Simulation summary

1. Ni(111)/w-Al0.75Y0.25N(0001)/Ni(111) capacitor in short circuit, MFM stack with abrupt interfaces, single-domain FE of 8 cation layers, lower-fraction cation in ordered zigzag chains, FCC nickel strained to the FE lattice: r²SCAN+rVV10 (remark: not checked against measurements) minimum principal strain of the electrode matched to the film (tensile positive) -0.8 %, upper principal value of the electrode's lattice-mismatch strain when fitted to the film (positive if stretched) 3.1 %
2. cubic diamond (carbon), tin-vacancy complex, net magnetization 2 μB (q = 0), 1 μB (q = -1): DFT (r2SCAN) (remark: such values missed their lab check) structural relaxation energy of the q = 0 state from the atomic positions of the q = -1 state 0.02 eV, Huang–Rhys factor on the q = 0 potential energy surface, starting from the q = -1 structure 0.19, effective phonon energy at charge 0, 0/-1 configuration coordinate 116 meV, effective phonon energy at charge -1, 0/-1 configuration coordinate 115 meV, emission FWHM at 0 K for hole capture in charge state -1 0.12 eV
3. cubic BN (F-43m) with S/(S+N) = 6.25% (5.3×10²¹ cm⁻³), periodic dopants in charge state q = 0, undoped lattice parameters from r2SCAN, w/o SOC: LAK on r²SCAN geometries (remark: not checked against measurements) relative band velocity at EF (doped/undoped, with the dopant-array band-folding correction) 0.93, spectral weight of the unfolded band at the Fermi surface 90 %, relative S weight in the band's Fermi-surface states 14 %, percentage contribution of the replaced atom to the undoped band at the Fermi level 2.0 %
4. Si dangling bond (backed by two N and one O) with the Si replaced by As, near the Si4O5N2/Si(001) interface, distance from interface 1 into the amorphous Si4O5N2: 4.1 Å: TASK (remark: one site in one model; the same calculation in HSE06 missed its lab check) 0/-1 CTL with respect to the VBM of Si 0.98 eV
5. ferroelectric orthorhombic hafnium oxide, fluorine-for-oxygen substitution complexed with a scandium-for-hafnium substitution, charge +1, spin 1/2, on the O site with 3 Hf at a mean 2.10 Å, about C1 symmetry, nucleus: Hf with 7 O at 2.09 to 2.21 Å, 2.14 Å from the atom with the most spin: hybrid DFT (HSE06) (remark: a lower, rearranged state exists; the electron may be partly the host's own; the isotropic part lacks core polarization) ¹⁷⁷Hf A-tensor eigenvalue of smallest magnitude -19.4 MHz, hafnium-177 hyperfine interaction tensor eigenvalue with the middle absolute value -20.0 MHz, ¹⁷⁷Hf HFC principal value Aii (greatest in magnitude) -22.1 MHz
6. HfO2/SiO2 on Si(110), Hf atom (bonded to 1 H at 1.84 Å and 5 O at 1.92 to 2.30 Å; bonded to the added H; 2.0 Å into the amorphous HfO2 from the SiO2/HfO2 interface nearest the channel's lower face) at interstitial H (charge -1; 0.3 Å into the amorphous HfO2 from the SiO2/HfO2 interface nearest the channel's lower face) in a stack: r²SCAN ΔSCF on HSE06 geometries (remark: atoms' shifts narrowly missed their lab check; one small model of the interface; a final state kept from drawing electrons into an empty level; the frozen core made Hf's shifts 21% too large in test molecules) Hf 4f XPS peak shift toward higher binding energy from the average position inside the amorphous HfO2 before the defect is introduced -1.29 eV
7. reaction Rh(C2H4)2Cp(g) + 5 NH3(g) → Rh(s) + 2 C2H4(g) + 5 HCN(g) + 15/2 H2(g): ωB97M-V with measured sublimation enthalpies (remark: this method missed its lab check) ΔHr at 298 K 8.24 eV
8. bare Co(0001), ordered monolayer of the carboxylic acid C19H38O2 (R-COOH → RCOO* + ½ H2, R = octadecyl), 4.76 molecules per nm², 1 per cell: r²SCAN+rVV10 on rev-vdW-DF2 geometries (remark: not checked against measurements) grafting energy per molecule from the vapour onto the ungrafted surface (favourable when negative) -2.55 eV, work function of the bare surface 5.12 eV
9. a-In–Ga–Zn–O with cation ratio In:Ga:Zn = 5:1:3, O atom (bonded to 2 Ga and 1 Zn; to 2 Ga and 2 Zn without the defect; 3.52 Å from the defect) at interstitial H (charge -1; as a hydroxyl; nearest metals Zn at 2.4 Å, Zn at 2.5 Å, In at 2.7 Å, In at 3.0 Å and Zn at 3.1 Å): DFT (r2SCAN) (remark: such values missed their lab check; a learned potential made the glass; it may ionize in a larger cell; metals trap two of the electrons, and in HSE06 such forms are almost never as stable as charge +1) nuclear quadrupole coupling constant C_Q of ¹⁷O 4.81 MHz, EFG tensor asymmetry 0.40
10. H-transfer step from adsorbed CH3CHOH to the Ni(111) surface, CH3CHOH* → CH3CHO* + H*: r²SCAN+rVV10//rev-vdW-DF2 (remark: not checked against measurements) reaction energy E_rxn, non-interacting separate adsorbates -0.62 eV
11. amorphous gallium-zinc oxide (1:1 Ga:Zn), Ga atom (bonded to 4 O; 3.42 Å from the defect) at an O vacancy holding one H (charge +1; as H on metal; the missing O was bonded to 1 Ga and 2 Zn; nearest metals Zn at 1.7 Å, Zn at 2.0 Å, Ga at 2.9 Å, Ga at 3.0 Å and Ga at 3.4 Å): DFT (r2SCAN) (remark: such values missed their lab check; a learned potential made the glass) quadrupole interaction constant C_Q of the ⁷¹Ga nucleus 9.6 MHz, EFG tensor asymmetry 0.19
12. CH2CH2CH2CH2CH2 ring adsorbed on the silicon-terminated (210) face of HfSi (axes ordered b < c < a): optB88-vdW//rev-vdW-DF2 (remark: the same calculation in rev-vdW-DF2 missed its lab check on binding energies) harmonic Gibbs free energy of adsorption at 10 Pa and 200 °C 0.58 eV, harmonic Gibbs free energy of adsorption at 10 Pa and 300 °C 0.82 eV, harmonic Gibbs free energy of adsorption at 10 Pa and 400 °C 1.06 eV